Computed values

PBEsol ΔSCF on HSE06+D3(BJ) geometries run on non-crystalline HfO2 on top of a single WSe2 monolayer, W atom (bonded to 5 Se at 2.47 to 2.52 Å; 2.9 Å from the defect's centre; 3.0 Å into the monolayer WSe2 from the other interface) at a Se vacancy with added 2 F (charge -1; spin moment 1 μB; 1.3 Å into the monolayer WSe2 from the interface) in a stack (remark: atoms' shifts narrowly missed their lab check; one small model of the interface) finished: initial-state part of the W 4f shift (relative to the mean line inside the monolayer WSe2 without the defect) = -0.37 eV, final-state (screening) part of the W 4f shift (relative to the mean line inside the monolayer WSe2 without the defect) = 0.00 eV